Computed values

formula & symmetry & theory & result \\
\hline
trigonal NiVTe & P-3m1 & r²SCAN with spin–orbit coupling & magnetic anisotropy constant 0.027 MJ/m³; magnetic anisotropy energy 0.0092 meV per magnetic atom \\
Mn5Ga2Al & I4/mmm & r²SCAN with spin–orbit coupling & magnetic anisotropy constant 0.19 MJ/m³; magnetic anisotropy energy 0.026 meV per magnetic atom \\
rhombohedral Ti3Fe8Ga & R3m & r²SCAN with spin–orbit coupling & magnetic anisotropy constant -0.12 MJ/m³; magnetic anisotropy energy -0.015 meV per magnetic atom \\
tetragonal Co2NiRh & I-4m2 & r²SCAN with spin–orbit coupling & magnetic anisotropy constant 0.34 MJ/m³; magnetic anisotropy energy 0.033 meV per magnetic atom; magnetic anisotropy field 0.60 T; magnetic hardness parameter 0.46; bound on the energy product 385 kJ/m³ \\
tetragonal Ni5Cu2Zn & I4/mmm & r²SCAN with spin–orbit coupling & magnetic anisotropy constant -0.19 MJ/m³; magnetic anisotropy energy -0.021 meV per magnetic atom \\
tetragonal SrFeRuGe2 & I-4m2 & r²SCAN with spin–orbit coupling & magnetic anisotropy constant 0.54 MJ/m³; magnetic anisotropy energy 0.31 meV per magnetic atom; magnetic anisotropy field 4.5 T; magnetic hardness parameter 2.74; bound on the energy product 18 kJ/m³ \\
rhombohedral CrCo2Ni & R-3m & r²SCAN with spin–orbit coupling & magnetic anisotropy constant 0.55 MJ/m³; magnetic anisotropy energy 0.051 meV per magnetic atom \\
orthorhombic V2RuIr & Cmcm & r²SCAN with spin–orbit coupling & magnetic anisotropy constant 0.14 MJ/m³; magnetic anisotropy energy 0.023 meV per magnetic atom \\
tetragonal Sr2TcO4 & I4/mmm & r²SCAN with spin–orbit coupling & magnetic anisotropy constant 0.0070 MJ/m³; magnetic anisotropy energy 0.0043 meV per magnetic atom \\
orthorhombic Ti5Co6Ni & Immm & r²SCAN with spin–orbit coupling & magnetic anisotropy constant 0.038 MJ/m³; magnetic anisotropy energy 0.0052 meV per magnetic atom; magnetic anisotropy field 0.23 T; magnetic hardness parameter 0.52; bound on the energy product 36 kJ/m³ \\
Ti4CoRh & P4/mmm & r²SCAN with spin–orbit coupling & magnetic anisotropy constant -0.054 MJ/m³; magnetic anisotropy energy -0.030 meV per magnetic atom \\
orthorhombic La2Mg4FePt & Amm2 & r²SCAN with spin–orbit coupling & magnetic anisotropy constant 0.57 MJ/m³; magnetic anisotropy energy 0.67 meV per magnetic atom \\
cubic V6PtAs & Pm-3 & r²SCAN with spin–orbit coupling & magnetic anisotropy constant 0.096 MJ/m³; magnetic anisotropy energy 0.032 meV per magnetic atom \\
CaCo4Sn4Ge2 & I-42m & r²SCAN with spin–orbit coupling & magnetic anisotropy constant -0.0030 MJ/m³; magnetic anisotropy energy -0.0009 meV per magnetic atom \\
Mn2PtS6 & C2/m & r²SCAN with spin–orbit coupling & magnetic anisotropy constant 0.13 MJ/m³; magnetic anisotropy energy 0.069 meV per magnetic atom \\
tetragonal ScCoBN & P4/nmm & r²SCAN with spin–orbit coupling & magnetic anisotropy constant -0.0055 MJ/m³; magnetic anisotropy energy -0.0014 meV per magnetic atom \\
trigonal TlAgTcBr6 & P312 & r²SCAN with spin–orbit coupling & magnetic anisotropy constant 0.065 MJ/m³ \\
tetragonal HfFe4Al8 & I4/mmm & r²SCAN with spin–orbit coupling & magnetic anisotropy constant -0.15 MJ/m³; magnetic anisotropy energy -0.043 meV per magnetic atom \\
tetragonal CeCo4B4 & P4_2/nmc & r²SCAN with spin–orbit coupling & magnetic anisotropy constant -0.11 MJ/m³; magnetic anisotropy energy -0.015 meV per magnetic atom \\
rhombohedral FeCo7 & R-3m & r²SCAN with spin–orbit coupling & magnetic anisotropy constant -0.036 MJ/m³; magnetic anisotropy energy -0.0025 meV per magnetic atom \\
trigonal Cr3SeI4Cl3 & P3m1 & r²SCAN with spin–orbit coupling & magnetic anisotropy constant -0.31 MJ/m³; magnetic anisotropy energy -0.20 meV per magnetic atom \\
tetragonal Y2MnPt9 & P4/mmm & r²SCAN with spin–orbit coupling & magnetic anisotropy constant -0.77 MJ/m³; magnetic anisotropy energy -0.95 meV per magnetic atom \\
tetragonal Cr2PdPt9 & P4/mmm & r²SCAN with spin–orbit coupling & magnetic anisotropy constant -0.25 MJ/m³; magnetic anisotropy energy -0.14 meV per magnetic atom \\
orthorhombic V2Mn3Ga & Cmmm & r²SCAN with spin–orbit coupling & magnetic anisotropy constant 0.013 MJ/m³; magnetic anisotropy energy 0.0013 meV per magnetic atom \\